Simulation summary

CaHgGe (space group No. 186) was studied in r2SCAN, where its lightness in the CIE L*a*b* color space equals 83, its CIELAB a* (+ red, − green) equals -3, its CIELAB b* equals -4 and its chroma (C*_ab) equals 5.
La2Ir3AuSb4 (space group No. 115) was studied in r2SCAN, where its lightness in the CIE L*a*b* color space equals 71, its CIELAB a* (+ red, − green) equals -1, its CIELAB b* equals -1 and its chroma (C*_ab) equals 2.
Within r2SCAN, Ba2Rh2Ga3 (space group C2/m) is found to have a lightness in the CIE L*a*b* color space of 75, a CIELAB a* (+ red, − green) of 0.00, a CIELAB b* of 3 and a chroma (C*_ab) of 3.
Ba2Pt3ZnSn4 (space group P-4m2) was studied in r2SCAN, where its lightness in the CIE L*a*b* color space equals 81, its CIELAB a* (+ red, − green) equals -2, its CIELAB b* equals 15 and its chroma (C*_ab) equals 15.
Within r2SCAN+rVV10, Y6GaTe3Se2 (space group No. 12) is found to have a lightness in the CIE L*a*b* color space of 61, a CIELAB a* (+ red, − green) of 0.00, a CIELAB b* of 4 and a chroma (C*_ab) of 4.
Ba2CaAu2 (space group No. 127) was studied in r2SCAN, where its lightness in the CIE L*a*b* color space equals 84, its CIELAB a* (+ red, − green) equals -5, its CIELAB b* equals 9 and its chroma (C*_ab) equals 10.
NiPdTe (space group No. 62) was studied in r2SCAN, where its lightness in the CIE L*a*b* color space equals 77, its CIELAB a* (+ red, − green) equals 2, its CIELAB b* equals 8 and its chroma (C*_ab) equals 8.
Zr4AgAu3 (space group P4mm) was studied in r2SCAN, where its lightness in the CIE L*a*b* color space equals 79, its CIELAB a* (+ red, − green) equals -2, its CIELAB b* equals -3 and its chroma (C*_ab) equals 4.
Within r2SCAN, ErRu2P2 (space group I4/mmm) is found to have a lightness in the CIE L*a*b* color space of 73, a CIELAB a* (+ red, − green) of 1, a CIELAB b* of 5 and a chroma (C*_ab) of 5.
Within r2SCAN, ZrNb3Ga2C2 (space group P3m1) is found to have a lightness in the CIE L*a*b* color space of 75, a CIELAB a* (+ red, − green) of 0.00, a CIELAB b* of -3 and a chroma (C*_ab) of 3.
Within r2SCAN, CaLaIn2 (space group No. 139) is found to have a lightness in the CIE L*a*b* color space of 79, a CIELAB a* (+ red, − green) of 2, a CIELAB b* of 4 and a chroma (C*_ab) of 4.
Zr2Rh3Ir3 (space group No. 47) was studied in r2SCAN, where its lightness in the CIE L*a*b* color space equals 77, its CIELAB a* (+ red, − green) equals 8, its CIELAB b* equals -2 and its chroma (C*_ab) equals 9.
Ag2AuSb (space group No. 139) was studied in r2SCAN, where its lightness in the CIE L*a*b* color space equals 87, its CIELAB a* (+ red, − green) equals 1, its CIELAB b* equals 9 and its chroma (C*_ab) equals 9.
Within r2SCAN, Sc2ReB6 (space group No. 55) is found to have a lightness in the CIE L*a*b* color space of 73, a CIELAB a* (+ red, − green) of 1, a CIELAB b* of -1 and a chroma (C*_ab) of 2.
Y3Mg3PdCuGa (space group P-6) was studied in r2SCAN, where its lightness in the CIE L*a*b* color space equals 84, its CIELAB a* (+ red, − green) equals -6, its CIELAB b* equals 5 and its chroma (C*_ab) equals 8.
La2Au2Ga (space group P4/mbm) was studied in r2SCAN, where its lightness in the CIE L*a*b* color space equals 80, its CIELAB a* (+ red, − green) equals 0.00, its CIELAB b* equals 13 and its chroma (C*_ab) equals 13.
La8Zn2Ga (space group C2/m) was studied in r2SCAN, where its lightness in the CIE L*a*b* color space equals 85, its CIELAB a* (+ red, − green) equals 0.00, its CIELAB b* equals 0.00 and its chroma (C*_ab) equals 0.00.
Within r2SCAN+rVV10, NbBi (space group No. 51) is found to have a lightness in the CIE L*a*b* color space of 79, a CIELAB a* (+ red, − green) of -2, a CIELAB b* of 3 and a chroma (C*_ab) of 4.
LiMgPd4Sn2 (space group R-3m) was studied in r2SCAN, where its lightness in the CIE L*a*b* color space equals 77, its CIELAB a* (+ red, − green) equals 12, its CIELAB b* equals 38 and its chroma (C*_ab) equals 40.
Er2Ni2Ga (space group No. 71) was studied in r2SCAN, where its lightness in the CIE L*a*b* color space equals 78, its CIELAB a* (+ red, − green) equals -1, its CIELAB b* equals 1 and its chroma (C*_ab) equals 2.
CaAg6Ga6 (space group Immm) was studied in r2SCAN, where its lightness in the CIE L*a*b* color space equals 88, its CIELAB a* (+ red, − green) equals 2, its CIELAB b* equals 0.00 and its chroma (C*_ab) equals 2.
Within r2SCAN, Sc2Al3Ge (space group No. 166) is found to have a lightness in the CIE L*a*b* color space of 83, a CIELAB a* (+ red, − green) of 0.00, a CIELAB b* of 2 and a chroma (C*_ab) of 2.
La4Zn3Sb8 (space group No. 121) was studied in r2SCAN+rVV10, where its lightness in the CIE L*a*b* color space equals 73, its CIELAB a* (+ red, − green) equals -4, its CIELAB b* equals -2 and its chroma (C*_ab) equals 4.
VAu3 (space group No. 123) was studied in r2SCAN, where its lightness in the CIE L*a*b* color space equals 81, its CIELAB a* (+ red, − green) equals 0.00, its CIELAB b* equals 2 and its chroma (C*_ab) equals 2.